First-principles data

OH⁻-induced splitting of Si(GeH3)(OH)2-GeH3 (SiGe model cluster) at its Si–Ge bond under aqueous conditions, 4 additional explicit water molecules, 1 M etchant, associative mechanism by ωB97M-V/C-PCM//B3LYP-D4 (remark: this method missed its lab check; ωB97M-V's barriers for Ge and SiGe are far above those from measured etch rates) → Gibbs energy barrier at 25 °C (largest rise from the reactants or any minimum reached first) 50.1 kJ/mol, log10 of the Eyring rate per bond in s⁻¹ (25 °C, 1 mol/L of etchant) 4.0